Simulation summary

VASP (rev-vdW-DF2) predicts that STF-framework SiO2 at a temperature of 310 K and a pressure of 2.2 bar (pure Xe) has a heat of adsorption of 26.5 kJ/mol and a barrier through the crystal of 1.42 RT.